CrRh6Sn in P4/mmm | DFT-PBEsol | ΔHf: -0.22 eV/atom
O2ClF in Cc | rev-vdW-DF2 | theoretical Eg^dir: 3.432 eV